Simulation summary

1. SrIrRhB₂ (strontium iridium rhodium boride) [I4̄m2, No. 119]: AM05 density of states within about 0.2 eV of the Fermi level 0.138 states/eV per atom
2. orthorhombic NiGe [Pnma], -1% uniaxial strain along [001]: HSEsol density of states within about 0.2 eV of the Fermi level 0.184 states/eV per atom, energy relative to the unstrained cell 0.559 meV/atom, uniaxial stress, positive in tension -1.458 GPa
3. Hf₄AuSiC₂ [P6̄m2, No. 187]: PBEsol density of states within about 0.2 eV of the Fermi level 0.472 states/eV per atom, shear modulus (Hill average) 82.87 GPa, Young's modulus (Hill average) 214.4 GPa, elastic constant C11 291.4 GPa, elastic constant C12 102.3 GPa, elastic constant C13 116.6 GPa
4. ordered Zr₀.₅Hf₀.₅N [Pmmn, No. 59]: optB88-vdW density of states within about 0.2 eV of the Fermi level 0.305 states/eV per atom
5. CaAl₂GaSi (calcium aluminum gallium silicide) [I4mm, No. 107]: PBEsol density of states within about 0.2 eV of the Fermi level 0.447 states/eV per atom
6. Mo₂O₃ (molybdenum(III) oxide) [R3̄c, No. 167], [112̄0] axis strained uniaxially by +1.5%: optB86b-vdW density of states within about 0.2 eV of the Fermi level 0.159 states/eV per atom
7. AgY₄Ga₃ intermetallic [P4/mmm, No. 123]: HSE06 density of states within about 0.2 eV of the Fermi level 0.411 states/eV per atom
8. Ti₃Mg₅ intermetallic [Pmmm, No. 47]: AM05 density of states within about 0.2 eV of the Fermi level 1.068 states/eV per atom, spin polarisation near the Fermi level -12.42 %, largest spin moment on one atom 0.568 μB
9. LaLiZn₂Al intermetallic [Imm2, No. 44], cell parameters taken from LaPdZn₂Al: r2SCAN density of states within about 0.2 eV of the Fermi level 0.799 states/eV per atom, Drude plasma energy (mean over directions) 4.708 eV, resistivity times mean free path, ρλ (mean over directions) 11.21 10⁻¹⁶ Ω m²
10. Sc₄As₃Te [Cmmm, No. 65]: LDA density of states within about 0.2 eV of the Fermi level 0.300 states/eV per atom
11. Zr6WPt [I4/mmm]: GAM density of states within about 0.2 eV of the Fermi level 1.285 states/eV per atom
12. ZrMoSe2Te2 [P3m1]: rVV10 density of states within about 0.2 eV of the Fermi level 0.411 states/eV per atom, shear modulus (Hill average) 22.25 GPa, Young's modulus (Hill average) 55.39 GPa, elastic constant C11 86.15 GPa, elastic constant C12 19.64 GPa, elastic constant C13 19.53 GPa
13. AuCd-type MoPt: LDA density of states within about 0.2 eV of the Fermi level 0.732 states/eV per atom, mean Fermi velocity 3.799 10⁵ m/s
14. CrAs₂ (chromium diarsenide) [C2/m, No. 12], under uniaxial strain of +4.5% in the [001] direction, other dimensions fixed: PBEsol density of states within about 0.2 eV of the Fermi level 0.413 states/eV per atom, energy relative to the unstrained cell 23.17 meV/atom, uniaxial stress, positive in tension 10.70 GPa
15. Hf2TiS2Se4 [P3m1], -3% biaxial strain in the (0001) plane: rev-vdW-DF2 density of states within about 0.2 eV of the Fermi level 0.176 states/eV per atom
16. Fr₂AuCl₅ (francium gold chloride) [P4/mmm, No. 123], cell parameters taken from Fr₂CuCl₅: PBEsol density of states within about 0.2 eV of the Fermi level 0.462 states/eV per atom
17. CoPd₅ intermetallic [P6̄2m, No. 189]: LDA (VWN) density of states within about 0.2 eV of the Fermi level 1.421 states/eV per atom, spin polarisation near the Fermi level -69.40 %, largest spin moment on one atom 2.167 μB
18. Zr₃Au intermetallic [P4/mmm, No. 123]: MS-PBEl density of states within about 0.2 eV of the Fermi level 0.751 states/eV per atom, mean Fermi velocity 2.956 10⁵ m/s
19. Au₃Ag₄ intermetallic [Immm, No. 71], [010] axis strained uniaxially by +1.2%: LDA density of states within about 0.2 eV of the Fermi level 0.244 states/eV per atom
20. CuIn₂ intermetallic [P4/mmm, No. 123]: r2SCAN+rVV10 density of states within about 0.2 eV of the Fermi level 0.327 states/eV per atom, mean Fermi velocity 12.00 10⁵ m/s
21. NiAlP [F-43m]: r2SCAN density of states within about 0.2 eV of the Fermi level 0.148 states/eV per atom, shear modulus (Hill average) 54.17 GPa, Young's modulus (Hill average) 145.0 GPa, elastic constant C11 185.8 GPa, elastic constant C12 131.7 GPa, elastic constant C44 86.03 GPa
22. ZrTe₂ (zirconium ditelluride) [P6₃mc, No. 186]: rMS-RPBEl density of states within about 0.2 eV of the Fermi level 0.302 states/eV per atom
23. SrAg₅ intermetallic [F4̄3m, No. 216]: WC density of states within about 0.2 eV of the Fermi level 0.463 states/eV per atom
24. TiTa2Ge2Si4 [C222]: PBEsol density of states within about 0.2 eV of the Fermi level 0.252 states/eV per atom, shear modulus (Hill average) 135.3 GPa, Young's modulus (Hill average) 321.9 GPa, Poisson's ratio (Hill average) 0.190, longitudinal speed of sound in a polycrystal 6.481 km/s, transverse speed of sound in a polycrystal 4.009 km/s